Calculated properties

Crystal & System & Functional & Remark & Result \\
\hline
clean (0001)-oriented α-Al₂O₃ surface & surface Al atom (bonded to 5 O; 1.5 Å below the adsorbate-free surface's top heavy atom) beside reacted SiHMe3 (split into C2H7Si (on Al and O) and CH3 (on Al)), θ = 0.73 nm⁻² & PBEsol ΔSCF on r2SCAN+rVV10 geometries & its lab check passed, but had no case like this; its calibration, in a metal, may not carry over; other products may be lower & Al 2p3/2 binding energy (referenced to the vacuum level of the adsorbate-free surface, calibrated to one measured line) 78.76 eV \\
bare RuAl(110) surface & surface Al atom (bonded to 6 Ru and 2 Al, and to O of the adsorbate; level with the adsorbate-free surface's top heavy atom) beside reacted SOCl2 (split into OS (on Al and Ru) and 2 × Cl (on Al and Ru)), θ = 1.00 nm⁻² & r2SCAN ΔSCF on r2SCAN+rVV10 geometries & its lab check passed, but had no case like this; its calibration, in a metal, may not carry over; other products may be lower & aluminum 2p3/2 electron binding energy below the Fermi level after calibration against a single experimental peak 72.28 eV \\